Simulation summary

Formula  Symmetry  System  Theory  Volume that one added Na atom takes up [Å³]  Change of the cell's net moment with one Na atom added [μB]
Ca2Zr3O8  C2/m  interstitial Na  DFT-r2SCAN  6.3  0.00
MnCuAs  Pnma  interstitial Na  DFT-r2SCAN  29.6  0.45
ThFeAsN  #129  sodium interstitial (Naᵢ)  DFT-r2SCAN  13.6  0.22